Calculations on the (010) surface of CaLa2ZrO6 (P21/c) (6.0 Å film) with DFT-LDA yield an E_vac − E_CBM of 2.34 eV.
Calculations on K substituting for Hf (15-fold site) in Hf5Si3 (P63/mcm) (1 in 20) with DFT (PBEsol) yield a substitution energy of 4.37 eV.
Calculations on the (100) facet of AlRh2Ta (I4/mmm) (film thickness 6.1 Å) with DFT-LDA yield a density of states within about 0.2 eV of the Fermi energy of 0.883 states/eV per atom.
Calculations on the (100) facet of AlAs3BGa (Imm2) (film thickness 9.4 Å) with HSE06 hybrid DFT yield a calculated direct gap E_g,dir of 1.252 eV.
Calculations on Ag9Cu (P4/m) with BEEF-vdW (remark: doubtful: it includes the strain energy of another functional's geometry) yield an E_form of 0.06 eV per atom.
With MACE-MPA-0 (machine-learned potential), we obtain for HfZr3O8 (Pm) a Voigt–Reuss–Hill shear modulus of 80.14 GPa, a VRH-averaged elastic modulus E of 213.3 GPa, a highest Γ-point phonon frequency of the simulation cell of 661.7 cm-1, an E_mix (ref. HfO2 and ZrO2, both Pnma) of 0.432 meV per atom, a Poisson's ratio (Hill) of 0.331 and a polycrystalline longitudinal sound velocity of 6.425 km/s.
With WC, we obtain for a (001) film of Fe4Zn3 (about 10 Å thick ({100} on the underlying cubic axes), with Ag for the outermost Zn) a magnetic moment per atom of 1.35 μ_B/atom.
Calculations on Co4CuAg5Al4 (P-1) with MACE-MPA-0 (machine-learned potential) yield a θ_D from elastic constants of 310.5 K.
With DFT (PBEsol), we obtain for the (110) facet of orthorhombic LaO4Ta (film thickness 3.8 Å) a surface energy σ of 0.75 J/m2.
With SCAN, we obtain for the (100) facet of N3TaZn2 (Cmc21) (film thickness 14.6 Å) a calculated direct gap E_g,dir of 2.814 eV.
With r2SCAN meta-GGA, we obtain for AuBaPb6 (P4/mmm) a density of states within about 0.4 eV of the Fermi energy of 0.382 states/eV per atom.
Calculations on a copper-for-iridium substitution in IrPdTi6 (Pm-3) (1 out of 4) with r2SCAN meta-GGA yield a unit-cell parameter a of 5.017 Å, an avg. dopant–NN distance (12 neighbors) of 2.817 Å and a relative change in volume per atom of -0.013 %.
Calculations on a neutral aluminum vacancy (site 2 of 2) in ordered Sc0.4Ga0.2Al0.4N (Imm2) (50 atoms/cell) with RS-DDH yield a calculated widest band gap in the vicinity of the Fermi level of 1.141 eV, a calculated energy of the lowest unoccupied state relative to the highest occupied state of 1.099 eV, a net μ_spin per cell of 3 μ_B and a largest local magnetic moment (spin contribution) of 0.656 μ_B.
With HSE06 hybrid DFT, we obtain for neutral copper on the aluminum site (site 3 of 3) in AgAl4Cu3La2 (P-4m2) (30-atom supercell, elemental reference states) (remark: doubtful: it includes the strain energy of another functional's geometry) a defect formation energy of 0.97 eV.
With TM, we obtain for rock-salt ScSe a density of states within about 0.4 eV of the Fermi energy of 0.627 states/eV per atom.
Calculations on MgGa2Se4 (P-42m) with r2SCAN meta-GGA yield a bulk modulus K of 44 GPa.